DFT results

α-quartz silicon dioxide in P3_221, H–Zr defect pair (H_i–Zr_Si), charge 0, spin 1/2, about C1 symmetry, nucleus: O with 2 Si at 1.61 to 1.62 Å, 3.36 Å from the atom with the most spin by hybrid DFT (HSE06) (remark: this charge is never the stable one) -> isotropic ¹⁷O hyperfine coupling a -16.2 MHz, axial ¹⁷O hyperfine coupling b (A∥ = a + 2b) -1.29 MHz, quadrupole coupling eQVzz/h of ¹⁷O -5.40 MHz, field-gradient asymmetry η 0.26, net spin on the atom (in its Voronoi cell) 0.034 electrons, net s spin on the atom (in its PAW sphere) 0.002 electrons